Simulation summary

near-interface carbon interstitial in SiO<sub>2</sub>/4H-SiC(1-100), 2.4 Å into 4H-SiC from interface 1, bonded to 1 C + 2 Si at charge +2 and to 1 C + 3 Si at charge -2 by DFT-HSE06 (remark: one site in one model; its depth differs with its charge; this method missed its lab check) -> isotropic C-13 hyperfine parameter of the atom with the largest spin population, charge +1 21.8 MHz